First-principles data

r2SCAN+rVV10 predicts that RbCuPaS3 in Cmcm has an energy of formation of -1.5 eV per atom.

r2SCAN meta-GGA gives CaS8Y6 in Fm-3m, No. 225 an absorption of a small sphere in water (400 to 700 nm) of 22 μm²/μm³ and an absorption of a small sphere in water (700 to 1350 nm) of 27 μm²/μm³.

r2SCAN+rVV10 gives C2H8NNaO6P2 in P-1 a hole density of states mass of 4.6 m_e, an effective density of valence states at 300 K of 2.5e+20 per cm³ and a distance to the next valence band of 0.04 eV.

r2SCAN+rVV10 predicts that Y6AgTe5 in C2/m has an absorption of a small sphere in water (400 to 700 nm) of 21 μm²/μm³ and an absorption of a small sphere in water (700 to 1350 nm) of 11 μm²/μm³.

r2SCAN meta-GGA gives CuAs3O8 in C2/m a hole mass (at 19° from [10−1]) of 3.8 m_e, a hole mass (along b) of 5.4 m_e and a hole mass (at 16° from [101]) of 12 m_e.

r2SCAN meta-GGA predicts that B2HfMn3 in P6/mmm, No. 191 has a net moment of 1.0 μB per atom.

r2SCAN meta-GGA gives CsF6NbRb in P-31c, No. 163 a field gradient Vzz (Cs) of 11.9 ×10²¹ V/m², a field gradient's asymmetry (Cs) of 0.00, a quadrupole coupling size (Cs) of 0.987 MHz, a highest NQR line (Cs) of 0.212 MHz, a field gradient Vzz (Rb) of 4.17 ×10²¹ V/m² and a field gradient's asymmetry (Rb) of 0.00.

r2SCAN+rVV10 predicts that CuC5N2H5I in P-1 has a hole mass (at 7° from the normal to the ac plane) of 2.2 m_e and a hole mass (at 7° from a) of 3.6 m_e.

r2SCAN+rVV10 gives Br4RbTlZn in P21/m, No. 11 a volume of 33 Å³ per atom.

r2SCAN meta-GGA predicts that CrHfSi in Pnma, No. 62 has a bulk modulus of 134 GPa.

r2SCAN meta-GGA predicts that HfIrRhTi in F-43m, No. 216 has a states at Fermi level with spin-orbit coupling of 1.05 per eV per atom and a cohesive energy with spin-orbit coupling of 6.45 eV/atom.

r2SCAN meta-GGA predicts that La4Sn5Si2 in P2/m has a shear modulus of 34.0 GPa, a Young's modulus of 86.3 GPa, a Poisson ratio of 0.27, a density of 6.48 g/cm³, a hydrostatic bulk modulus of 61.7 GPa and a universal anisotropy index of 0.36.